First-principles data

Calculations on the initial uptake of RuO4 after the inhibitor bis(dimethylamino)dimethylsilane (100 Pa; a full layer wherever it stays) on bare TiN(100) compared with a-Si3N4 terminated by 4.3 NH2 and 4.3 NH groups per nm² (precursor gas at 10 Pa) with transition-state theory on r²SCAN+rVV10 (no better than guessing on published processes) (remark: this method missed its lab check on sticking probabilities; first steps on ideal surfaces, not a film's selectivity; one patch of a glass that a learned potential made; the limits are for a further step that takes 1 s or no time; the slab has a lower form; this approach missed its lab check on selectivity; uptake on TiN(100) may be too high) yield a log₁₀ of uptake rate on TiN(100) over Si3N4 (lower limit, 150 °C) of 7.5, a log₁₀ of uptake rate on TiN(100) over Si3N4 (lower limit, 250 °C) of 6.9, a log₁₀ of uptake rate on TiN(100) over Si3N4 (lower limit, 350 °C) of 6.4, an upper limit of log10 of the uptake rate on TiN(100) over that on Si3N4 at 150 °C of 10.4, an upper limit of log10 of the uptake rate on TiN(100) over that on Si3N4 at 250 °C of 9.2 and an upper limit of log10 of the uptake rate on TiN(100) over that on Si3N4 at 350 °C of 8.4.